Computed values

Calculations on Mg2TaO3 (C2/m, no. 12) with LAK (remark: doubtful: it includes the strain energy of another functional's geometry) yield an enthalpy of formation of -2.2 eV atom⁻¹.